First-principles data

TaMo7 (P4/mmm), Va_Mo^{0} (site 1 of 4), simulation box of 32 atoms / PBEsol+DMFT / highest long-lived on-site d-electron moment in the paramagnetic (PM) phase 0.108 Bohr magnetons / maximum instantaneous local moment of a d shell 1.767 Bohr magnetons
(001) TiPt2Zn2 surface (C2/m), 4.4 Å thick layer / BEEF-vdW / DOS near E_F (about ±0.2 eV) 0.647 states/eV per atom
MoP2 (Cmc21), As_Mo, with 25% arsenic / r2SCAN / DOS near E_F (about ±0.4 eV) 0.261 states/eV per atom
(100) MgHfZn surface (P4/nmm), 9.6 Å thick layer / optB88-vdW / DOS near E_F (about ±0.2 eV) 0.654 states/eV per atom
YSeF (Pnma), Va_Y^{0}, supercell size: 24 atoms, reference: pure elements / MACE-MPA-0+D3(BJ) (machine-learned potential) (remark: doubtful: the cell, or its vacuum, may be too small for this result) / energy of formation 6.27 eV
rutile SnO2 (P42/mnm), As_O, with 6.25% arsenic / PBEsol / computed largest energy gap near the Fermi level 0.417 eV / computed energy separation between the highest filled and lowest empty states 0.000 eV; vs experimental value: undoped SnO2 (P42/mnm): band gap 3.6 eV (bulk)
(001) Ge3Si2 surface (I41/amd), d_slab = 13.9 Å, hydrogen termination / HSE06 / computed smallest direct gap 1.560 eV
V2CuGa (P21/m), (010) surface, 7.8 Å film / r2SCAN / computed energy band gap 0.00 eV
Sc14HfTi (Amm2), neutral C interstitial, 32-atom cell, from the pure elements / WC (remark: doubtful: it includes the strain energy of another functional's geometry) / energy of formation -1.49 eV
Mn3Rh2Se8 (C2/m), Ir_Rh, 1/4 substitution / r2SCAN+rVV10 (remark: not the ground state; doubtful: it includes the strain energy of another functional's geometry) / substitution energy E_sub 0.59 eV
Pt3Cu2Al3 (P4mm), Cu_Al^{0} (next to 6 Al, 4 Cu and 2 Pt), simulation box of 32 atoms / HSE06 / DOS near E_F (about ±0.4 eV) 0.264 states/eV per atom
NbReS4 (P-1), sheet, 2 layers / LDA / work function 6.00 eV
CoSn2 (I4/mcm), Ti_Sn, 1/16 substitution / HSEsol / DOS near E_F (about ±0.4 eV) 0.330 states/eV per atom
(11-20) BaScIrO6 surface (P312), 5.3 Å thick layer / HSE06 (remark: doubtful: this k-mesh is coarse for a metal) / ionization potential (IP) 7.16 eV
(100) In3Al2P5 surface (C2), 4.5 Å thick layer / r2SCAN / ionization potential (IP) 5.70 eV
(101) VCr4Al surface (P4/mmm), 10.9 Å thick layer / PBEsol / surface energy γ 3.10 J m⁻²
ZrW2O8, 2D sheet / HSE06 / CBM depth below vacuum 4.92 eV
In4AlBP4As2 (P1) / PET-OMat-S (machine-learned potential) / G_Hill 36.33 GPa / aggregate Young's modulus Y (VRH) 92.05 GPa / maximum zone-centre phonon frequency ω_max of the modelled cell 583.2 cm-1 / E_mix (ref. In2BP2As and In2AlP2As, both Cm) 1.006 meV atom⁻¹ / ν_H 0.267 / Vickers hardness H_V from an empirical formula 5.485 GPa
Ba2ZnIn (I4/mmm) / HSE06 / DOS near E_F (about ±0.4 eV) 0.680 states/eV per atom
hcp Ag (P63/mmc), (10-11) surface, 4.4 Å film / BEEF-vdW / DOS near E_F (about ±0.2 eV) 0.314 states/eV per atom
SrSi2 (R-3m), Va_Sr^{0}, simulation box of 24 atoms / PBEsol / DOS near E_F (about ±0.4 eV) 0.266 states/eV per atom
Sb6S2Se3Te4 (P1), Sb_S^{0} (site 1 of 2), simulation box of 30 atoms / r2SCAN+D3(BJ) / computed energy separation between the highest filled and lowest empty states 0.000 eV
MnRh2Ga (P4/mmm), Al substituting for Ga, 1 in 8 / r2SCAN / lattice parameter a 4.248 Å / cell length c 3.030 Å / average of the 8 shortest interatomic distances from the doping site 2.605 Å / change in average atomic volume -0.141 %
Cr2PdTe6 (P-31m), 2D sheet, 2-layer-thick film / MS-B86bl / magnetic moment per atom 0.60 μ_B/atom